1. Tl2Ga2SeTe3 [Cmmm]: revPBE (remark: doubtful: it includes the strain energy of another functional's geometry) relative energy vs. Fmm2 ordering -0.234 meV atom⁻¹
2. orthorhombic N4Nb3Ta [Pmm2]: MACE-MPA-0 (machine-learned potential) relative energy vs. Fmm2 ordering 0.245 meV atom⁻¹
3. Na4Mg2SeS3 [P1]: DFT (r2SCAN) relative energy vs. Fmm2 ordering -0.017 meV atom⁻¹
4. orthorhombic Ga4S2SeTe [Ama2]: AM05 (remark: doubtful: it includes the strain energy of another functional's geometry) relative energy vs. Fmm2 ordering -2.089 meV atom⁻¹